DFT results

formula & symmetry & system & method & remark & ionization potential (IP) [eV] \\
\hline
Ag2GeTe3(110) & Cmc2_1, no. 36 & 19.8 Å thin film & TASK & - & 5.1 \\
ordered ZnSe0.5Te0.5(010) & Cm, no. 8 & 8.3 Å thin film & DFT-HSE06 & - & 6.0 \\
Na2AgCl3(110) & I4/mmm, no. 139 & 11.1 Å thin film & DFT-HSE06 & - & 6.4 \\
2H-CuAlO2 & P63/mmc & (10-10) surface, 7.4 Å film & BEEF-vdW & - & 5.0 \\
LuSeO3F(100) & P2_1/m, no. 11 & 8.5 Å thin film & DFT-HSE06 & - & 8.3 \\
KSnBr3(100) & Cmcm, no. 63 & 6.4 Å thin film & DFT (LDA) & - & 4.5 \\
YBiO2I2 & - & isolated sheet & DFT (LDA) & doubtful & 6.4 \\
Ag2Se & Pnma & (010) surface, 9.6 Å film & rVV10 & - & 5.4 \\
VPO5 & P4/nmm, no. 129 & isolated sheet, layer number N = 1 & DFT (LDA) & - & 7.9 \\
ScBr3 & - & Se_Br in a sheet, 16.7% Se doping & MS-PBEl & - & 6.8 \\
ordered Ga0.25Al0.75As0.5Sb0.5(11-20) & P3m1, no. 156 & 10.4 Å thin film & DFT-HSE06 & - & 5.4 \\
Fr2NaFeCl6 & Fm-3m & (110) surface, 7.3 Å film & DFT-PBEsol & - & 6.0 \\
Rb2HgGeSe4(100) & I-4, no. 82 & 3.9 Å thin film & DFT-PBEsol & - & 5.3 \\
ordered In0.5Ga0.5Se0.5Te0.5 & P3m1, no. 156 & isolated sheet, 2-layer slab & rVV10 & doubtful & 5.6 \\
Sn2HfF8 & - & neutral F vacancy (site 3 of 3) in a sheet, 33-atom cell & HISS & doubtful & 4.9 \\
GaAlNP(110) & Pmc2_1, no. 26 & 15.2 Å thin film & DFT (LDA) & - & 5.3 \\
In2AlNP2(010) & Imm2, no. 44 & 5.9 Å thin film & DFT-r2SCAN & - & 4.5 \\
CrPO5 & P4/n, no. 85 & isolated sheet, 2-layer slab & HISS & - & 9.9 \\
Na3NbSe4(001) & I-43m, no. 217 & 14.7 Å thin film & AM05 & - & 5.6 \\
Hf4S7Se & - & sheet & HSE12 & - & 6.9 \\
KMnF3 & - & (100) thin film, ≈9-Å-thick layer & HSE12 & not the ground state & 6.0 \\
Li2SrAg2P2(10-11) & R-3m, no. 166 & 3.7 Å thin film & DFT-PBEsol & - & 3.2 \\
KIrS2 & - & (11-20) thin film, film thickness ~11 Å, plane indexed on the ordered lattice, Cs replacing the outermost K atoms & WC & - & 2.5 \\
SrMg2I6 & - & Br substituting for I (next to 2 Mg and 1 Sr) in a sheet, 1 in 18 & SCAN & - & 6.8 \\
BaLa2SnO6(001) & P2_1/c, no. 14 & 13.1 Å thin film & DFT-r2SCAN & - & 3.9 \\
BiAs3Se6 & P21/m & (010) surface, 3.8 Å film & HISS+SOC & - & 6.0 \\
K2MnH6(110) & Fm-3m, no. 225 & 11.4 Å thin film & DFT-r2SCAN & - & 6.0 \\
TeSe2 & - & S_Se in a sheet, sublattice concentration 1/24 & DFT-r2SCAN & - & 5.5 \\
SrTiN2 & - & (100) thin film, ≈10-Å-thick layer & DFT-HSE06 & - & 4.0 \\
HfSnGe2O8 & Imm2 & (010) surface, 9.9 Å film & HISS & - & 9.0 \\
Y2ScIn3Se6(010) & C2/m, no. 12 & 18.0 Å thin film & DFT-HSE06 & - & 4.0 \\
Ga2AlAs3(100) & C2, no. 5 & 18.0 Å thin film & PBEsol+D3 & - & 5.0 \\